Calculated properties

Ir2ZnAl [Fm-3m] was studied in GAM, where its cell volume per atom equals 14 Å³/atom.
SnGeO3 [P-31m, no. 162] was studied in r2SCAN+rVV10, where its cell volume per atom equals 13 Å³/atom.
Within r²SCAN, GaAlS2Te [Pmm2, no. 25] is found to have a cell volume per atom of 26 Å³/atom.
LiRb2SbF6 [Fm-3m, no. 225] was studied in rVV10, where its cell volume per atom equals 16 Å³/atom.